| Formula | Symmetry | System | Method | Remark | Result |
|---|---|---|---|---|---|
| Zn3Al | P4/mmm, tetragonal | - | r2SCAN | - | unit-cell parameter a 2.779 Å; c lattice constant 7.683 Å |
| copper germanium sulfide (Cu2GeS3) | Cmc2_1, orthorhombic | (1 1 0) face, 11.1 Å thin film | PBEsol | - | ionization energy 5.17 eV |
| TlPdF3 | Pm-3m, cubic | neutral native F interstitial, relative to the pure elements, supercell of 40 atoms | PBEsol | doubtful | ΔEf -0.77 eV |
| MnTiVS4 | Cm | - | PBEsol | - | average DOS within approximately ±0.2 eV of the Fermi level 0.523 states/eV per atom; spin polarisation near the Fermi level -9.07 %; largest atomic spin magnetic moment 1.220 μ_B |